Q: What does EV93 give for ordered K0.5Na0.5NbO3 (space group P4mm, #99) (1/1 superlattice)?
A: The median energy of the optical transitions is 5.618 eV.